r²SCAN+rVV10 gives one He atom in amorphous La2Si2O7 (at one cell's bottleneck, in a ring of 3 La, 2 Si and 5 O atoms, centred 1.85 Å from the nearest atom of the undisturbed glass, closest contact He to O 2.20 Å, at the transition state) (remark: a learned potential made the glass) a He Bader charge of -0.03 e, a greatest distance moved by any atom of the glass of 0.35 Å and an E_strain (glass) of 0.17 eV. r2SCAN predicts that the V_Al–He complex in titanium aluminide (TiAl) [#123] (He adjacent to 5 Ti and 7 Al, one Ti_Al antisite formed by Ti vacating its own site) (remark: run without spin, though r2SCAN would give the crystal moments) has a Bader charge on He of -0.11 e and a helium atomic volume V from Bader partitioning of 6.4 Å³. r2SCAN predicts that a He interstitial in titanium trialuminide (TiAl₃) [#139] (energetically preferred site, He with 1 Ti and 4 Al neighbors) has a Bader charge on He of -0.24 e and a helium atomic volume V from Bader partitioning of 4.7 Å³. r2SCAN gives a He interstitial in titanium aluminum nitride TiAlN₂ [#141] (lowest-energy site, He coordinated by 2 Ti, 4 N and 2 Al) a Bader charge on He of -0.12 e and a helium atomic volume V from Bader partitioning of 3.0 Å³.